Computed values

ordered Hf<sub>0.5</sub>Zr<sub>0.5</sub>O<sub>2</sub> in #7, defect pair of Y replacing Hf and H in an interstitial position, polar orthorhombic phase, Hf and Zr in alternate (001) planes, charge +1, spin 1/2, about C1 symmetry, nucleus: Y with 8 O at 2.14 to 3.06 Å and 1 H at 2.74 Å, part of the defect, 2.38 Å from the atom with the most spin by PBEsol on HSE06 geometries → Voronoi atomic spin population ρ -0.001 electrons
c-Si, defect pair of substitutional Se and substitutional Sn, charge +1, spin 1/2, about C3v symmetry, nucleus: Si with 4 Si at 2.35 to 2.36 Å, 3.7 Å from the atom with the most spin, mean of 6 alike by r²SCAN on HSE06 geometries (remark: probably depends on the cell's size) → Voronoi atomic spin population ρ 0.012 electrons
monoclinic HfO<sub>2</sub> in #14, defect pair of Ba replacing Hf and W replacing Hf, charge +1, spin 1/2, about C1 symmetry, nucleus: Hf with 8 O at 2.02 to 2.88 Å, 2.17 Å from the atom with the most spin by r²SCAN on HSE06 geometries (remark: a lower, rearranged state exists) → Voronoi atomic spin population ρ -0.007 electrons
4H-SiC in #186, defect pair of P replacing C and vanadium replacing Si, 4H polytype, charge 0, spin 1, on the quasi-cubic site of C and the quasi-cubic site of Si, about C3v symmetry, nucleus: V with 4 C at 1.99 to 2.47 Å and 1 P at 2.28 Å, part of the defect and with the most spin by HSE06 → Voronoi atomic spin population ρ 1.767 electrons, l = 0 projected spin population in the atom's PAW sphere 0.014 electrons, integrated p spin density inside the atomic PAW sphere 0.008 electrons, d contribution to the site's PAW-sphere spin magnetisation 1.691 electrons
HfSiO<sub>4</sub> in #141, Ge replacing Hf, charge +1, spin 1/2, about C1 symmetry, nucleus: Si with 4 O at 1.57 to 1.67 Å, 1.67 Å from the atom with the most spin by DD-PBE0 on HSE06 geometries → Voronoi atomic spin population ρ -0.013 electrons
m-ZrO<sub>2</sub>, defect pair of La replacing Zr and Y replacing Zr, charge -1, spin 1/2, about C1 symmetry, nucleus: Y with 7 O at 2.16 to 2.48 Å, part of the defect, 2.17 Å from the atom with the most spin by HSE06 (remark: this charge is never the stable one) → Voronoi atomic spin population ρ -0.008 electrons, l = 0 projected spin population in the atom's PAW sphere -0.002 electrons, integrated p spin density inside the atomic PAW sphere -0.004 electrons, d contribution to the site's PAW-sphere spin magnetisation -0.010 electrons, N<sub>f</sub>↑ − N<sub>f</sub>↓ in the atom's PAW sphere 0.001 electrons
β-Si<sub>3</sub>N<sub>4</sub>, defect pair of Hf replacing Si and a N vacancy defect, charge -2, spin 1/2, on the N site with 3 Si at a mean 1.74 Å, about Cs symmetry, nucleus: Si with 4 N at 1.68 to 1.76 Å, 3.06 Å from the atom with the most spin by PBEsol on HSE06 geometries → Voronoi atomic spin population ρ 0.061 electrons
wurtzite GaN in P63mc, F on N's site next to Mn on Ga's site, charge +2, spin 2, about Cs symmetry, nucleus: Mn with 3 N at 1.90 to 1.92 Å and 1 F at 2.29 Å, part of the defect and with the most spin by r²SCAN on HSE06 geometries → Voronoi atomic spin population ρ 3.779 electrons
rock-salt MgO, Os replacing Mg, charge -1, spin 1/2, about D4h symmetry, nucleus: Os with 6 O at 2.19 to 2.43 Å, part of the defect and with the most spin by PBEsol on HSE06 geometries → Voronoi atomic spin population ρ 0.528 electrons
rutile SnO<sub>2</sub> in #136, Ru replacing Sn, charge 0, spin 1, about D2h symmetry, nucleus: Sn with 6 O at 2.06 to 2.07 Å, 3.19 Å from the atom with the most spin, mean of 2 alike by DD-PBE0 on HSE06 geometries → Voronoi atomic spin population ρ -0.002 electrons
zinc-blende GaP, defect pair of Cd replacing Ga and Zn replacing Ga, charge -1, spin 1/2, about Cs symmetry, nucleus: Cd with 4 P at 2.48 to 2.55 Å, part of the defect, 2.55 Å from the atom with the most spin by DD-PBE0 on HSE06 geometries → Voronoi atomic spin population ρ 0.045 electrons
ZB GaAs, defect pair of Si replacing As and Si replacing As, charge -1, spin 1/2, about C2v symmetry, nucleus: Ga with 1 Si at 2.38 Å and 3 As at 2.46 to 2.48 Å, 2.38 Å from the atom with the most spin, mean of 4 alike by HSE06 (remark: probably depends on the cell's size) → Voronoi atomic spin population ρ -0.001 electrons, l = 0 projected spin population in the atom's PAW sphere -0.002 electrons, integrated p spin density inside the atomic PAW sphere -0.003 electrons, d contribution to the site's PAW-sphere spin magnetisation 0.004 electrons